Si3H8* → SiH3SiH2SiH2* + H* on Cl-precovered, Si-terminated NiSi2(111) (8.7 Cl/nm²), 1.15 nm² cell by r2SCAN+rVV10//rev-vdW-DF2 (remark: not checked against measurements; the surface itself rearranges; the layer rearranges into a higher form than its reference, and a lower one may exist) -> reaction energy (each species adsorbed separately) 0.72 eV
Mn at a Σ = 13 (31-40)[0001] symmetric tilt GB in hexagonal close-packed Ru, one solute atom per 0.83 nm² by PBEsol (remark: only its sign in r2SCAN was checked against measurements) -> Rice-Wang change in the work of separation per solute atom (negative if embrittling) (solute left where the cleavage finds it) -0.40 eV
diamond cubic Si (space group Fd-3m), Pt on Si's site next to interstitial Li, in its lowest form at each charge by DD-r2SCAN (remark: the spin is unsure) -> lowest principal value of the elastic dipole (positive if it expands the crystal) (charge -1, Fermi level at the valence band top) 0.1 eV, middle principal value of the elastic dipole (positive if it expands the crystal) (charge -1, Fermi level at the valence band top) 0.6 eV, highest principal value of the elastic dipole (positive if it expands the crystal) (charge -1, Fermi level at the valence band top) 8.2 eV
one W atom adsorbed on two Ti monolayers grown pseudomorphically on Ta(110) by PBEsol (remark: not checked against measurements; a lower route may have been missed; the added element's arrangement is assumed) -> barrier for exchange with a surface atom 0.689 eV
rearranged form of amorphous InGaZnO4 with OH, then modified (added HF: 5.2 per nm²), recoil ejection of F from the surface, kick along the outward normal to the F atom, which has 1 F-Zn bond to the surface and lies 0.69 Å below the highest atom, 1.16 nm² cell at 0 K, one trajectory after a recoil of 6.383 eV by r2SCAN molecular dynamics (remark: the fragment may still share charge with the slab where its flight was stopped; a learned potential made the glass) -> gain in potential energy (at 6.78 fs) 0.44 eV, gain in potential energy (at 13.95 fs) 0.97 eV, gain in potential energy (at 20.32 fs) 1.51 eV, gain in potential energy (at 28.45 fs) 2.17 eV, gain in potential energy (at 37.25 fs) 2.77 eV, gain in potential energy (at 46.25 fs) 3.23 eV
monoclinic HfO2, complex of Cu in an interstitial position and Hf-site In, charge +1, spin 1/2, about C1 symmetry, nucleus: O with 1 Cu at 1.91 Å, 2 Hf at 2.09 to 2.18 Å and 1 In at 2.24 Å, 1.91 Å from the atom with the most spin by r2SCAN on HSE06 geometries -> quadrupole coupling eQVzz/h of ¹⁷O -3.33 MHz, net spin on the atom (in its Voronoi cell) 0.098 electrons
hydrogen-terminated 4H-SiC(0001) with one Si-H bond per top-layer Si atom, etch step (*C)3Si• + Cl2(g) → (*C)3SiCl + Cl(g) (the dangling bond taking Cl from Cl2), 0.98 nm² cell by rev-vdW-DF2//r2SCAN+rVV10 (remark: not checked against measurements; on the hexagonally stacked one of this polytype's two terraces; without the halogen atom's spin-orbit coupling) -> reaction energy (from the separated reactants to the separated products) -2.00 eV, reaction energy (from the separated reactants to the adsorbed products, before desorption) -2.38 eV
β-Si3N4(0001) (6.0 NH2, 6.0 NH per nm²) after NH2 → Cl exchange at 4.0 per nm², one impact of a neutral 25 eV Ar atom, incident along the normal, aimed at a point 0.1 Å from the highest Si atom, on a line that passes 0.53 Å from H 0.8 Å above the top and 0.93 Å from N at the top, slab at 0 K, at the moment of the greatest force on the projectile by r2SCAN (remark: not checked against measurements; one trajectory, not a mean) -> potential energy (relative to the slab at rest and the projectile far away) 6.33 eV
Pca2₁ ZrO2 with Sr on 3.12% and Ta on 6.25% of the cation sites, stress-free, one quasi-random Zr29Ta2SrO64 cell, uniform polarization reversal through the tetragonal structure by LDA (remark: not checked against measurements) -> energy of the reversed state relative to the start, with the dopants left in place -4.7 meV per formula unit, spontaneous polarization (half the charge switched along c) 56.5 μC/cm²
bare NiSi(010), in the setting Pnma, whose b is the shortest axis, surface Ni atom (bonded to 4 Si, and to Cl of the adsorbate; 0.2 Å above the adsorbate-free surface's top heavy atom) beside intact adsorbed GaCl3, coverage 0.89 per nm² by r2SCAN+rVV10 (remark: the thin slab distorts; the surface is metastable, as it has a lower form; partly dissociated, with a bond stretched by over 18%; at best metastable, as a reacted form is lower) -> shortest bond length Ni-Si 2.24 Å, longest bond length Ni-Si 2.37 Å, bond length Ni-Cl (to the adsorbate) 2.34 Å
CF3CCHC(CF2)O adsorbed on the Al/Cu-terminated (101) surface of θ-CuAl2 by rev-vdW-DF2 -> shortest bond from adsorbate O to surface Al 1.89 Å, shortest bond from adsorbate C to surface Al 1.99 Å, shortest bond from adsorbate C to surface Cu 2.10 Å, O-C bond length within the adsorbate 1.43 Å, longest C-C bond length within the adsorbate 1.49 Å, longest C-F bond length within the adsorbate 1.43 Å
*CH3CHCH → *CH2CHCH + *H over Ir(100) by harmonic transition-state theory on rev-vdW-DF2 (remark: this method missed its lab check on barriers) -> log10 of the forward rate constant in s⁻¹ (200 °C) 9.0, log10 of the forward rate constant in s⁻¹ (300 °C) 9.6, log10 of the forward rate constant in s⁻¹ (400 °C) 10.0, log10 of the backward rate constant in s⁻¹ (300 °C, per site at unit coverages) 3.7